First-principles data

crystal  system  functional  remark  lower bound on the uptake rate on W(110) relative to that on Si3N4 at 150 °C, as log10  lower bound on the uptake rate on W(110) relative to that on Si3N4 at 250 °C, as log10  lower bound on the uptake rate on W(110) relative to that on Si3N4 at 350 °C, as log10  upper limit of log10 of the uptake rate on W(110) over that on Si3N4 at 150 °C  upper limit of log10 of the uptake rate on W(110) over that on Si3N4 at 250 °C  upper limit of log10 of the uptake rate on W(110) over that on Si3N4 at 350 °C
pristine W(110) compared with an amorphous Si3N4 surface carrying 4.3 NH2 and 4.3 NH groups per nm²  initial uptake of HfCl4 after the inhibitor butanoic acid (100 Pa; a full layer wherever it stays), under 10 Pa of precursor  transition-state theory on r2SCAN+rVV10 (no better than guessing on published processes)  this method missed its lab check on sticking probabilities; first steps on ideal surfaces, not a film's selectivity; one patch of a glass that a learned potential made; the limits are for a further step that takes 1 s or no time; the slab has a lower form; this approach missed its lab check on selectivity; uptake on Si3N4 is rough; uptake on W(110) is rough  2.8  -0.1  -2.0  8.5  7.9  7.2